DFT results

formula & space group & case & functional & remark & result \\
\hline
Al6C3N2 & R-3m & - & DFT (r2SCAN) & - & specific heat capacity at 300 K 0.803 kJ/(kg K) \\
Ca4BiNTe & Cmcm & holes & r2SCAN with spin–orbit coupling & The undoped crystal's own electrons and holes change the coefficient by 10 μV/K or more up to 10¹⁸ per cm³ at 900 K, and the second set's often at heavier doping and lower temperature too. Those values hang on the gap, and on giving electrons and holes the same relaxation time. r2SCAN usually makes a gap too narrow. HSE06 gives these bands a gap of 0.87 eV & thermopower S with 1e+18 carriers/cm³ at 900 K 258 μV K⁻¹; thermopower S with 1e+19 carriers/cm³ at 900 K 329 μV K⁻¹; thermopower S with 1e+20 carriers/cm³ at 900 K 168 μV K⁻¹ \\
Rb$_{3}$Sb$_{2}$Br$_{9}$ & P$\bar{3}$m1 & - & r2SCAN with spin–orbit coupling & - & thermoelectric power of the undoped crystal at 900 K with density-of-states scattering 232 μV K⁻¹ \\
tavorite lithium nickel fluorosulfate & - & - & r2SCAN+U and HSE06 & - & ε$_{s}$ 6.6 \\
Ta$_{2}$Te$_{3}$ & C2/m & - & DFT (r2SCAN) & - & superconducting energy gap 0.085 meV; London length λ$_{L}$ 150 nm; coherence length 480 nm; electronic specific heat coefficient γ including electron-phonon enhancement 5.7 mJ/(K² mol of formula units); spin-summed density of states at the Fermi energy 0.33 per eV per atom; unscreened plasma energy ħω_pl 1.6 eV \\
Ca$_{2}$BN$_{2}$H & Pnma & - & DFT (r2SCAN) & - & vibrational free energy at 50 K 95 meV atom⁻¹; vibrational free energy at 100 K 94 meV atom⁻¹; vibrational free energy at 200 K 86 meV atom⁻¹; vibrational free energy at 298 K 72 meV atom⁻¹; vibrational free energy at 600 K -2 meV atom⁻¹; vibrational free energy at 1000 K -151 meV atom⁻¹ \\
Mn$_{3}$PtS$_{8}$ & R$\bar{3}$m & - & r2SCAN+rVV10 & - & Mn phonon band center 225 1/cm; Pt phonon band center 140 1/cm; S phonon band center 266 1/cm \\
Zr$_{2}$NiRuBi$_{2}$ & I$\bar{4}$2d & - & DFT (r2SCAN) & - & ordinary refractive index 4.419; n$_{c}$ 4.445 \\